First-principles data

Task: estimate the r2SCAN+U result for Zn2Fe(PO4)2 in P-3 (remark: the magnetic order is undecided).
Answer: total magnetic moment per atom 0.3 μB/atom

Q: What does r2SCAN give for LiPtBi2 in P-3m1?
A: The total magnetic moment per atom is 0.0 μB/atom.